[r²SCAN] Li2BrCl (Imma): energy of formation = -1.95 eV/atom
[PET-OMat-S (machine-learned potential)] MoCo9 (P-6m2): energy of formation = 0.08 eV/atom
[PBE] SiGe (I-4m2): energy of formation = 0.32 eV/atom
[LDA] CoFeRhSi (F-43m): energy of formation = -0.34 eV/atom
[TPSS] TiSTe (P-6m2) (remark: doubtful: it includes the strain energy of another functional's geometry): energy of formation = -0.84 eV/atom
[PBEsol] Ge3Sn (P-4m2): energy of formation = 0.04 eV/atom
[MACE-MPA-0 (machine-learned potential)] HgCs2Se (Pm-3m): energy of formation = -0.73 eV/atom
[PET-OMat-S (machine-learned potential)] TaAl5 (R-3c): energy of formation = -0.18 eV/atom